Computed values

Q: What does r²SCAN give for Sc6MnAs2 [P-62m, no. 189]?
A: The shear modulus is 49.5 GPa, the elastic modulus (E) is 122 GPa, the ν is 0.23, the density ρ is 4.27 g/cm^3, the bulk modulus (K) is 73.9 GPa and the A^U is 0.36.

Q: What does r²SCAN give for Au7Zn2 [P-3m1, no. 164]?
A: The resistivity–mean free path product along the worst axis is 11.2 ×10⁻¹⁶ Ω m².

Q: What does r²SCAN give for MgAgGa3 [P21/m, no. 11]?
A: The Ga–Ga nearest-neighbor distance is 2.60 Å, the first-neighbor distance r(Ag–Ga) is 2.65 Å and the first-neighbor distance r(Mg–Ga) is 2.86 Å.

Task: estimate the HSE06 result for NaGeVSe3 [P21/m].
Answer: theoretical electronic band gap 0.10 eV

Task: estimate the HSE06 result for Rb3Li2HgF9 [P-3m1].
Answer: size of the largest magnetic moment inside any mercury atomic sphere 0.58 μ_B and size of the largest magnetic moment inside any fluorine atomic sphere 0.24 μ_B

Task: estimate the r²SCAN result for the 193Ir Mössbauer spectrum of IrIn5 [Pmma, no. 51].
Answer: δ_IS (Ir, rel. to Ir metal) -0.51 mm/s

Task: estimate the HSE06 result for Fr3K2H5 [C2/m].
Answer: theoretical E_g^dir 3.07 eV, theoretical energy gap including spin-orbit interaction 3.03 eV and theoretical direct band gap with SOC 3.03 eV

Q: What does r²SCAN give for BaSrAl4 [Imm2]?
A: The single-crystal elastic constant C44 is 37.2 GPa, the single-crystal elastic constant C55 is 47.6 GPa and the single-crystal elastic constant C66 is 37.8 GPa.

Task: estimate the r²SCAN result for W8Mn [I4/mmm].
Answer: mean atomic spin moment of manganese including its induced spin density 2.42 μ_B

Q: What does r²SCAN give for LiY2Si2 [P4/mbm, no. 127]?
A: The avg. Bader vol. (Li) is 3.9 Å^3, the avg. Bader vol. (Y) is 19.0 Å^3 and the avg. Bader vol. (Si) is 33.0 Å^3.

Task: estimate the r²SCAN result for Ni13Au3 [Amm2, no. 38].
Answer: volume per atom 12.0 Å3/atom

Task: estimate the r²SCAN result for CaZn9Al2 [I41/amd, no. 141].
Answer: avg. Bader vol. (Ca) 14.5 Å^3, avg. Bader vol. (Zn) 17.1 Å^3 and avg. Bader vol. (Al) 12.0 Å^3

Q: What does r²SCAN give for IrCu7 [Fm-3m, no. 225] (remark: metallic, and in good metals electrons carry most of the heat)?
A: The Wiedemann–Franz electronic thermal conductivity at 300 K is 98 W/(m K), the Pugh's ratio B/G is 3.03, the P-wave velocity V_P is 4.92 km/s, the speed of sound (transverse waves) is 2.35 km/s, the mean acoustic wave velocity is 2.65 km/s, the θ_D is 345 K and the minimum lattice thermal conductivity κ_min is 1.0 W/(m K).

Q: What does r2SCAN shifted to the HSE06 gap give for Dy2OSeF2 [P63/m]?
A: The n_o(589 nm) is 2.14 and the index of refraction for c-polarized light (589 nm) is 2.27.

Task: estimate the r2SCAN+rVV10 result for La8SiBi5 [I-4].
Answer: La 5d contribution to N(E_F) in states per eV per La atom 1.15, La 4f contribution to N(E_F) in states per eV per La atom 0.096, Si 3p contribution to N(E_F) in states per eV per Si atom 0.15, Bi 6s contribution to N(E_F) in states per eV per Bi atom 0.008 and Bi 6p contribution to N(E_F) in states per eV per Bi atom 0.11

Task: estimate the r2SCAN+rVV10 result for Ba2Pd [P63mc].
Answer: electron occupation of the 5p subshell per barium atom 6.0, band center ε_5p − E_F of occupied Ba states -14.30 eV, electron occupation of the 4d subshell per palladium atom 9.7 and band center ε_4d − E_F of occupied Pd states -3.00 eV

Q: What does r²SCAN give for RbK2PuO5 [Immm]?
A: The electron effective mass along [100] is 2.1 m₀ and the effective mass of electrons along the crystallographic b axis is 20 m₀.

Q: What does HSE06 give for LaBiO2Cl2 [P4mm, no. 99]?
A: The theoretical E_g^dir is 3.85 eV, the theoretical energy gap including spin-orbit interaction is 3.14 eV and the theoretical direct band gap with SOC is 3.46 eV.

Q: What does r2SCAN+rVV10 give for C16H17NO2 [P-1, no. 2]?
A: The avg. Bader vol. (C) is 9.0 Å^3, the avg. Bader vol. (H) is 6.3 Å^3, the avg. Bader vol. (O) is 17.8 Å^3 and the avg. Bader vol. (N) is 11.3 Å^3.

Q: What does HSE06 give for Ba9La3Mg5Nb7O36 [Pmm2, no. 25]?
A: The theoretical electronic band gap is 3.96 eV.

Task: estimate the r2SCAN+rVV10 result for Cs2Y2USe6 [C2/m, no. 12].
Answer: spacing between the uppermost valence band and the next one of like spin 0.02 eV

Q: What does r2SCAN+rVV10 give for ZrSnSeS3 [Pmn21]?
A: The effective mass of electrons is 0.53 m₀.

Task: estimate the r²SCAN result for BaSrAu2P2 [P-3m1, no. 164].
Answer: solar absorptance α_s (opaque) 62 %, light transmittance τ_v of a 10 nm layer 33 %, width of the photon-energy range with hyperbolic dispersion 0.00 eV and ⟨ε_2^inter⟩ (800–2500 nm) 8.7

Task: estimate the r²SCAN result for YCoS3 [Pnma, no. 62].
Answer: electric field gradient V_zz at Y 2.67 ×10²¹ V/m², yttrium electric field gradient (EFG) asymmetry parameter 0.58, electric field gradient V_zz at Co -2.06 ×10²¹ V/m², cobalt electric field gradient (EFG) asymmetry parameter 0.09, absolute value of eQV_zz/h at the cobalt nucleus 20.9 MHz and highest Co NQR frequency 4.47 MHz